| Crystal | Case | Functional | Remark | Energy of the segregated solute minus that of the solute on a substitutional site in bulk W [eV] |
|---|---|---|---|---|
| titanium at the Σ9 (221)[1-10] symmetric tilt grain boundary in bcc tungsten | solute swapped for a W atom 0.2 Å from the plane of the boundary, one per 0.90 nm² of boundary area | r2SCAN | this method missed its lab check | 0.04 |